LDA on r2SCAN+rVV10 geometries run on short-circuited Mo(110)/HfO2(001)/Mo(110) capacitor with a polar Pca2_1 film, 8 cation planes thick, bcc Mo strained to fit the film, abrupt single-domain model, polarization counted from cubic fluorite, with 1/2 O added for each outermost cation at its top interface, polarized away from the top interface (remark: not checked against measurements) finished: top-contact Schottky barrier for electrons minus that of the stoichiometric contact = -0.17 eV
rev-vdW-DF2 run on bare AlN(10-10), band of the torsion of CH3 bonded to N (mixed with the motion of the slab's own bonds; 5 modes per cell) at the reacting site after the step Hf(NMe2)4 → Hf(NMe2)3* + NMe2*, 0.9 nm² cell (remark: not checked against measurements; the product may have lower forms; less sure, as it couples to atoms that were held) finished: IIR per cell (E ⊥ surface) = 1.7 km/mol
r2SCAN run on amorphous In-Zn oxide (In:Zn = 1:2), In atom (with a share of the trapped electrons; neighbours O at 2.08, 2.19 and 2.26 Å; nearest metal Zn at 2.62 Å; 3.16 Å from the defect) at interstitial H (charge -1; as a hydroxyl; nearest metals Zn at 2.4 Å, Zn at 2.5 Å, Zn at 2.5 Å, Zn at 2.5 Å and In at 3.1 Å) (remark: not checked against measurements; a learned potential made the glass; it may ionize in a larger cell; metals trap two of the electrons, and in HSE06 such forms are almost never as stable as charge +1; includes a lasting rearrangement of the glass; without the cell's charged background, about 0.2 eV higher per unit of positive charge; with the core hole its sign may differ) finished: In 1s binding energy shift in the initial-state approximation, relative to the In mean in the pristine film = 0.07 eV, initial-state ΔBE(In 1s) vs. the same atom without the defect = 0.02 eV
r2SCAN run on cuprous iodide (CuI) (space group F-43m), under uniaxial tension along [100], all other stress components relaxed (remark: past the first instability in r2SCAN) finished: d_min(Cu–I) at peak stress (neighbor pairs of the unstrained lattice) = 3.13 Å, longest Cu-I distance at maximum stress among pairs that are neighbours in the undeformed lattice = 3.13 Å
PBEsol on r2SCAN+rVV10 geometries run on a free-standing (111) film of 5 cation layers cut from rhombohedral (R3) HfO2, indexed on a 5.1 × 5.1 × 5.1 Å cell, with 2 × (O replaced by NH) on each face per 44 Å² cell, faces named by its polarization as cut (remark: not checked against measurements; the film left that phase as it relaxed, and what it became depends on the search; rough, as the bare film leaves this phase) finished: energy per O-to-NH exchange on the clean film by reaction with NH3 and loss of H2O (products minus reactants) = 0.940 eV
r2SCAN run on corundum (aluminium oxide), Ga-for-Al substitution adjacent to a C-for-O substitution, lowest-energy configuration for each charge state (remark: not checked against measurements) finished: Ω_rel at q = 0 = 8.2 Å³
transition-state theory on rev-vdW-DF2//r2SCAN+rVV10 run on Si(110), with one H on each top Si atom, etch step (*Si)(*SiH)Si(OH)2 + HF(g) → (*SiH)SiF(OH)2 + *SiH (HF breaking the Si-Si back bond; once the site has reacted with 1 H2O), 1.25 nm² cell (remark: r2SCAN+rVV10 missed its lab check on barriers) finished: log₁₀ of the barrier-crossing rate (s⁻¹ per free site) from the gas phase at 25 °C and 1 Torr = -13.0, log₁₀ of the barrier-crossing rate (s⁻¹ per free site) from the gas phase at 250 °C and 1 Torr = -6.1, log₁₀ of the barrier-crossing rate (s⁻¹ per free site) from the gas phase at 600 °C and 1 Torr = -2.3, log10 of the elementary-step rate constant in s⁻¹ from the adsorbed state at T = 25 °C = -11.2, log10 of the elementary-step rate constant in s⁻¹ from the adsorbed state at T = 250 °C = -0.8, log10 of the elementary-step rate constant in s⁻¹ from the adsorbed state at T = 600 °C = 4.8
G0W0@ωB97X-D3(BJ)//ωB97X-D3(BJ) run on gaseous SiCl2(NCO), name: dichloro(isocyanato)silicon (remark: not checked against measurements) finished: binding energy of occupied level 1, counted from the highest, with levels of like energy grouped = 9.3 eV, binding energy of occupied level 2, counted from the highest, with levels of like energy grouped = 11.8 eV, binding energy of occupied level 3, counted from the highest, with levels of like energy grouped = 12.2 eV, binding energy of occupied level 4, counted from the highest, with levels of like energy grouped = 12.3 eV, binding energy of occupied level 5, counted from the highest, with levels of like energy grouped = 12.4 eV, binding energy of occupied level 6, counted from the highest, with levels of like energy grouped = 12.8 eV